Calculated properties

When a two-dimensional crystal of CrISe [#59] (3-layer) is calculated with rVV10, the cleavage energy is 0.34 J/m^2.

We ran r²SCAN on MnNi$_{4}$Pt$_{2}$ [#2] and found that its V/N is 12.6 A^3/atom.

When the (101) surface of V2MoRu3 [P4/mmm] (11.1 Å film) is calculated with LDA, the calculated bandgap is 0.00 eV.

When a (1 0 0) slab of ordered Zr$_{0.5}$Ti$_{0.5}$O$_{2}$ [#113] (slab thickness = 9.4 Å) is calculated with PBEsol, the surface energy is 0.94 J/m^2.

When Mn12Cu11AuGa12 [P-62m] is calculated with HSE06, the near-Fermi-level density of states (DOS, window half-width ≈ 0.4 eV) is 0.320 states/eV per atom, the spin polarization near E$_{F}$ is -51.15 % and the largest atomic spin magnetic moment is 4.040 Bohr magnetons.

We ran HSE12s on the (110) surface of V5Mo4Rh [P4/mmm] (8.6 Å film) and found that its near-Fermi-level density of states (DOS, window half-width ≈ 0.2 eV) is 0.659 states/eV per atom.

We ran SOGGA on a (0001) slab of Co$_{9}$Nb$_{2}$Ta [#166] (slab thickness = 18.5 Å) and found that its vacuum work function is 4.81 eV.

We ran RPA@r2SCAN on Pd5PtAl2 [I4/mmm] (remark: doubtful: the cell and its end members may not have kept one structure) and found that its ΔE$_{mix}$ vs. Pm$\bar{3}$m Pt$_{3}$Al and Pm$\bar{3}$m Pd$_{3}$Al is -23.25 meV/atom.